DFT results

* the reaction H2O2* → OOH* + H* on Mo(110) precovered with 2.3 acac per nm², 1.75 nm² cell, acac: acetylacetonate: RPBE//rev-vdW-DF2 (remark: the layer has a lower arrangement that the search missed; only an estimate, as no saddle converged; a reactant or product has no intact minimum; the clean surface's cell may differ in width; the clean surface's value is doubtful) transition-state destabilization relative to the clean surface, both energies referenced to the gas (positive = less stable) 0.71 eV
* the reaction Ru(acac)2(CO)2* → Ru(acac)2(CO)* + CO* on Ru(0001) precovered with 3.8 NH per nm², 1.59 nm² cell, acac: acetylacetonate: RPBE//rev-vdW-DF2 transition-state destabilization relative to the clean surface, both energies referenced to the gas (positive = less stable) 0.75 eV
* the reaction Rh(acac)(cod)* → Rh(cod)* + acac* on Rh(211) precovered with 11.2 B per nm², 1.78 nm² cell, acac: acetylacetonate, cod: 1,5-cyclooctadiene: RPBE//rev-vdW-DF2 (remark: the clean surface was searched harder than the layer; it binds differently on the clean surface) transition-state destabilization relative to the clean surface, both energies referenced to the gas (positive = less stable) 0.28 eV
* reaction Ir(C2H4)2(Cp)* → Ir(C2H4)2* + (Cp)* on Ir(111) precovered with 5.0 O per nm², surface cell area 1.61 nm²: r2SCAN+rVV10//rev-vdW-DF2 (remark: the same calculation in rev-vdW-DF2 missed its lab check on clean surfaces' barriers; the clean surface's value is doubtful; the saddle is mainly another motion than the bond's breaking) transition-state destabilization relative to the clean surface, both energies referenced to the gas (positive = less stable) 0.39 eV